Computed values

At the drift-diffusion with the PBEsol barrier (HSE06 oxide band edges) level, TiC/1.8-nm HfO2/0.7-nm SiO2 with 1 cap-plane Si, 2 oxygen-plane N and 4 contact-plane Hf atoms shows a gate threshold voltage of -0.382 V.
At the VASP (PBE) level, the TaC–HfO2–SiO2 heterostructure with 2.5 nm of HfO2, 0.5 nm of SiO2, an oxygen plane hosting 3 N and a contact plane hosting 4 Nb shows a gate threshold voltage of 0.151 V, a log10 of the gate leakage current density of -5.18 A/cm² and an effective work function of the gate electrode (Φm,eff) of 4.36 eV.